First-principles data

According to r2SCAN-D4//ωB97X-D3(BJ), the fragmentation of gaseous CHF2OCH3 into CHF2 and OCH3⁻ upon electron capture (parent molecule: difluoromethyl methyl ether) (remark: not checked against measurements) has a thermochemical threshold energy at 0 K of 2.57 eV.
According to r2SCAN+rVV10, initially clean AlN(10-10) after adsorption of 4.3 Cl atoms per nm² (0.93 nm² supercell) (remark: a rebuilt layer, which a real surface needn't reach) has a highest occupied level of the slab's upper half (relative to vacuum) of -6.36 eV and a lowest unoccupied level of the slab's upper half (relative to vacuum) of -4.24 eV.
According to r2SCAN + transition-state theory, oxygen vacancy (V_O) in amorphous indium gallium oxide with In:Ga = 1:1 (averaged across samples) (remark: a learned potential made the glass; not checked against measurements) has a log10 of the defect's diffusivity in cm²/s (at 100 °C, Fermi level at the conduction band minimum, with trapping at charge 0) of -20.0, a log10 of the defect's diffusivity in cm²/s (at 200 °C, Fermi level at the conduction band minimum, with trapping at charge 0) of -16.2, a log10 of the defect's diffusivity in cm²/s (at 300 °C, Fermi level at the conduction band minimum, with trapping at charge 0) of -13.7 and a log10 of the defect's diffusivity in cm²/s (at 400 °C, Fermi level at the conduction band minimum, with trapping at charge 0) of -11.9.
According to r2SCAN+rVV10, (La,Ce):HfO2, tetragonal P42/nmc, 6.25% La plus 3.12% Ce cation-site substitution with compensating vacancies on 1.56% of O sites (no applied stress, one SQS realization with cell contents Hf29La2CeO63) (remark: this method missed its lab check; the tetragonal cell is distorted, and is tetragonal only on average) has an energy relative to the polar Pca21 phase of 7.1 meV per formula unit.
According to PBEsol ΔSCF on r2SCAN geometries, an O atom (bonded to 3 Hf at 2.04 to 2.11 Å; 2.5 Å from the defect's centre; 4.0 Å into the monoclinic HfO2(010) from the electrode's outer plane) at F on O's site (1.6 Å into the monoclinic HfO2(010) from the electrode's outer plane) in a stack of monoclinic HfO2(010) sandwiched between TiN(001) electrodes with an excess of 7.5 O atoms/nm² (remark: atoms' shifts narrowly missed their lab check; one small model of the interface; the shift's zero is unsure by a few tenths of an eV) has a core-level O 1s binding-energy shift (relative to the mean line 3 to 5.5 Å from the metal in the monoclinic HfO2(010) without the defect) of 0.06 eV, an initial-state part of the O 1s shift (relative to the mean line 3 to 5.5 Å from the metal in the monoclinic HfO2(010) without the defect) of 0.01 eV and a final-state (screening) part of the O 1s shift (relative to the mean line 3 to 5.5 Å from the metal in the monoclinic HfO2(010) without the defect) of 0.05 eV.
At the TASK on r2SCAN geometries level, InAs (F-43m) with Ga on 6.25% of the In sites (1.1×10²¹ cm⁻³) (periodic array of neutral dopants, at the undoped r2SCAN+rVV10 lattice, no spin-orbit coupling) (remark: the same calculation in HSE06 missed its lab check) shows a calculated change in the band gap on doping (between the host-like band edges) of -0.054 eV.
At the r2SCAN+rVV10//rev-vdW-DF2 level, the reaction SiBr2N(CH3)2* → N(CH3)2* + SiBr2* on Si-terminated C54-TiSi2(111) (remark: not checked against measurements) shows a reaction energy (each species adsorbed separately) of 0.33 eV.
At the harmonic transition-state theory on RPBE//rev-vdW-DF2 level, the decomposition of surface-bound Al(C2H5)I to surface-bound AlI and C2H5 on aluminum-terminated Al3Ta(110) (remark: the surface itself rearranges; the saddle has no imaginary mode on a rigid slab) shows a log10 of the backward rate constant in s⁻¹ (300 °C, per site at unit coverages) of 10.3.
At the a mean-field microkinetic model on optB88-vdW//rev-vdW-DF2 (worse than guessing on published processes) level, RuSi deposition on (110)-oriented, Ru/Si-terminated CsCl-type RuSi by thermal ALD with RuH2(PF3)4 dosed before SiH3Cl (doses: 10 Pa for 2 s then 100 Pa for 10 s, with 5 s purges) (remark: this model missed its lab check; growth from the precursor alone may be false; some by-products' volatility is assumed; saturation is unsure, as dense layers rebuild the surface; self-limited growth, off the film's composition; not yet steady; growth that counts as self-limited may still rise with the dose) shows a net Ru growth per cycle (300 °C) of 1.0 atoms/nm² and a net Si growth per cycle (300 °C) of 1.6 atoms/nm².
According to rev-vdW-DF2, an ordered monolayer of the phosphonic acid C6H7O3P (R-PO(OH)2 → RPO3H* + ½ H2, R = phenyl) on bare Cu(100) (5.26 molecules per nm², 2 per cell) (remark: this kind of calculation missed its lab check; such tilts were far too large; a proton has passed between the heads, so the equation gives their average form) has a mean tilt of the tails from the surface normal of 7 degrees.
At the r2SCAN+rVV10 level, an unsupported (001) thin film of I41/amd anatase TiO2 with a thickness of 6 metal-atom layers (2×2 lateral supercell (A = 57 Å²), top and bottom surfaces each carrying 3 HF) (remark: not checked against measurements) shows a mean bond length in cation layer 1 (counted from the surface, mean of both faces) of 1.907 Å, a mean bond length in cation layer 2 (counted from the surface, mean of both faces) of 1.944 Å and a mean bond length in cation layer 3 (counted from the surface, mean of both faces) of 1.945 Å.
At the PBEsol level, Al_5 on clean GaAs(110) (lowest-energy geometry found, no chemical reaction with the support) (remark: the same calculation in r2SCAN+rVV10 missed its lab check; may include a change of the surface itself; the flat form isn't level) shows an energy to detach one atom as an isolated adatom of 0.62 eV.
At the r²SCAN level, [010](101) slip in platinum monogermanide (PtGe) (space group Pnma) (spacing of the two atomic layers either side of the cut: 1.60 Å, lattice constants in the order b < a < c) shows a slip vector length of 3.714 Å.
According to PBE0-D3(BJ)//ωB97X-D3(BJ), the gas-phase dissociative electron attachment e⁻ + HfF4(NHMe2) → HfF3(NHMe2) + F⁻ (remark: not checked against measurements) has a thermochemical threshold energy at 0 K of 3.63 eV.
According to RPBE, the (30-31) twinning boundary in the WC-type phase of WC (remark: not checked against measurements) has a grain boundary energy of 3.078 J/m².
At the rev-vdW-DF2 level, the reaction Ni(CH2CHCH2)(Cp)* → Ni(CH2CHCH)(Cp)* + H* on Ni-terminated δ-Ni2Si(100) (axes b < a < c) (remark: this method missed its lab check) shows an activation barrier from the adsorbed reactant of 0.45 eV and an energy of the transition state relative to the gas-phase reactant of -2.80 eV.
According to PBEsol on r2SCAN+rVV10 geometries, a wurtzite-phase AlN(0001) film with top and bottom NiAl(110) electrodes shorted together (8 cation layers, CsCl-type NiAl pseudomorphic to the film, single ferroelectric domain, abrupt junctions) (remark: the same calculation in HSE06 missed its lab check; the electrode is strained by up to 6.0%) has an electron barrier (interface that the polarization points away from) of 1.89 eV, an electron barrier (interface that the polarization points toward) of 2.29 eV, a hole barrier (interface that the polarization points away from) of 2.35 eV and a hole barrier (interface that the polarization points toward) of 1.94 eV.
At the ωB97M-V//ωB97X-D3(BJ) level, the gas-phase dissociative electron attachment e⁻ + Zn(OiPr) → Zn + OiPr⁻ (remark: not checked against measurements) shows a thermochemical threshold energy at 0 K of -0.53 eV.
According to HSE06-D3(BJ)//r2SCAN+rVV10, the reaction Ru(tmm)(CO)3 → Ru(tmm)(CO)2* + CO (Ru(tmm)(CO)3 = tricarbonyl(trimethylenemethane)ruthenium) at a full inhibitor layer of (3-aminopropyl)triethoxysilane (bound by APTES + H* → SiC7H18NO2* + C2H6O; 1.4 per nm²) on amorphous SiO2 surface bearing 4.1 OH groups per nm² (surface cell area 1.45 nm²) (remark: not checked against measurements; one patch of a glass that a learned potential made; other bonds change too; the slab has a lower form) has a reaction energy (from the separated reactants to the adsorbed products) of 1.20 eV and a reaction energy (from the separated reactants to the separated products) of 1.32 eV.
According to transition-state theory on rev-vdW-DF2//r2SCAN+rVV10, the reaction MoCl5 → MoCl4* + Cl* at a full inhibitor layer of acetic acid (bound by AcOH → C2H3O2* + ½ H2; 7.4 per nm²) on bare W(110) (1.48 nm² cell, gas at 10 Pa) (remark: not checked against measurements; each molecule is taken to wait as the bound ion; from a constrained structure, not a true saddle; the adsorbed precursor is ionized, so this holds only at about one per cell; the inhibitors move aside, over an unknown barrier; with estimated vibrations) has a log10 of the rate constant of the reaction from the adsorbed state in s⁻¹ (400 °C) of -20.3.
At the r2SCAN+rVV10 level, a Cl atom (in ClH2Si; bonded to Si, and to Ni of the surface) of reacted SiH2Cl2 (split into ClH2Si (on Ni and Si) and Cl (on Si)) on bare (010) surface of NiSi (space group Pnma, b < a and b < c) (areal coverage of 0.89 per square nanometer) (remark: the thin slab distorts; the surface is metastable, as it has a lower form; other products may be lower) shows a bond length Cl-Si of 2.15 Å, a bond length Cl-Ni (to the surface) of 2.45 Å and a height above the adsorbate-free surface's top heavy atom of 2.5 Å.
According to r²SCAN, oxygen at the coherent interface between Ir(111) and Ru(0001) (one solute per 0.77 nm² of interface, lattice-matched at 1:1 surface cells with a 0° twist, mismatch strain of 0.5% and 0.5% taken up by Ru) (remark: not checked against measurements; an idealized interface, with no sites tried inside the Ru; the conductor would break within itself first) has a free-surface segregation energy from a substitutional site in bulk Ir (negative if bound) (solute on the Ir fracture surface) of -3.74 eV.
At the RPBE//rev-vdW-DF2 level, atomic fluorine adsorbed on molybdenum (110) with silicon preadsorbed at 14.3 atoms/nm² (supercell area of 1.12 nm²) (remark: the same calculation in rev-vdW-DF2 missed its lab check on clean surfaces) shows an adsorption energy (negative if bound) of -4.63 eV and a change in adsorption energy from the clean surface (positive if weaker) of -0.02 eV.
According to rev-vdW-DF2, RuH(PF3)3 on the (0001) surface of ruthenium (remark: some starts fell apart, so it may be short-lived) has a net Bader charge on the adsorbate of -0.40 e, a work function change on adsorption (one adsorbate per 1.59 nm²) of 0.22 eV and a highest harmonic wavenumber of the adsorbate of 957 cm-1.